Calculated properties

Compound	Symmetry	Case	Theory	Remark	Result
rhombohedral AsBInSb	R3m	-	DFT-LDA	doubtful: the gap is so narrow that the bands may be inverted	hole mass (harmonic mean over directions) 0.093 m_e
orthorhombic Ba2O9SrTi3	Amm2	-	DFT (PBEsol)	doubtful	hole mass (harmonic mean over directions) 1.176 m_e
monoclinic ordered W0.75Mo0.25SeTe	Cm	-	rSCAN	-	hole mass (harmonic mean over directions) 1.146 m_e
rhombohedral InNaO2	R-3m	+1% uniaxial strain along [11-20]	revPBE+D3(BJ)	doubtful	hole mass (harmonic mean over directions) 1.679 m_e
orthorhombic Cs2Te3	Cmc2_1	-	DFT-LDA	-	hole mass (harmonic mean over directions) 0.554 m_e
Rh2O3(II)-type In2O3	-	-	BLYP	doubtful	hole mass (harmonic mean over directions) 2.310 m_e
monoclinic ordered Sn0.2Si0.8C	Cm	-	DFT (PBEsol)	-	hole mass (harmonic mean over directions) 0.621 m_e
cubic N4Sn3	I-43d	-	DFT (PBEsol)	doubtful	hole mass (harmonic mean over directions) 0.862 m_e
tetragonal γ-AlLiO2	-	+0.8% biaxial strain in the (001) plane	DFT (PBE)	-	hole mass (harmonic mean over directions) 2.551 m_e; energy relative to the unstrained cell 0.615 meV/atom; mean in-plane stress, positive in tension 1.108 GPa
Cu2InGaO4	P-3m1	-	r2SCAN meta-GGA	doubtful	hole mass (harmonic mean over directions) 3.064 m_e
trigonal La2O9Sc2Y2	P3m1	on the lattice of La2Y2Lu2O9	DFT-LDA	doubtful	hole mass (harmonic mean over directions) 5.244 m_e
tetragonal Ge3MgO4	P4mm	-	DFT-LDA	-	hole mass (harmonic mean over directions) 1.256 m_e
Hf3ZrO8	Pmm2	+3% biaxial strain in the (010) plane	DFT (PBEsol)	doubtful	hole mass (harmonic mean over directions) 1.248 m_e; energy relative to the unstrained cell 15.98 meV/atom
tetragonal ordered Cd0.5Zn0.5Te	P-4m2	-1.2% biaxial strain in the (110) plane	PBE+D3(BJ)	-	hole mass (harmonic mean over directions) 0.166 m_e; energy relative to the unstrained cell 1.435 meV/atom; mean in-plane stress, positive in tension -0.601 GPa
hexagonal N8Sc3V3	P-6	-	DFT (PBE)	-	hole mass (harmonic mean over directions) 1.270 m_e
orthorhombic N3Sc2Y	Cmcm	-	DFT (PBE)	-	hole mass (harmonic mean over directions) 0.351 m_e; shear modulus (Hill average) 61.10 GPa; Young's modulus (Hill average) 161.1 GPa
Li8S3O	Pm-3m	+2.25% biaxial strain in the (001) plane, other dimensions held	r2SCAN meta-GGA	-	hole mass (harmonic mean over directions) 0.833 m_e
trigonal AsB3BiSb	P3m1	-	GLLB-SC	-	hole mass (harmonic mean over directions) 0.188 m_e
cubic ordered BaZr0.5Ti0.5O3	Fm-3m	+3% uniaxial strain along [001]	r2SCAN meta-GGA	-	hole mass (harmonic mean over directions) 1.208 m_e
monoclinic ordered LuTa0.5Nb0.5O4	P2	-	SCAN	-	hole mass (harmonic mean over directions) 1.928 m_e
BaSrHfTiO6	F-43m	-	SCAN	doubtful	hole mass (harmonic mean over directions) 1.230 m_e
monoclinic Al4O8Si	C2/m	at 1.5 GPa	r2SCAN meta-GGA	-	hole mass (harmonic mean over directions) 6.027 m_e
trigonal Ba2N2O12Si6Sr	P3	-	DFT (PBE)	-	hole mass (harmonic mean over directions) 2.023 m_e
rhombohedral GaInO3	R32	-	DFT (PBE)	doubtful	hole mass (harmonic mean over directions) 2.211 m_e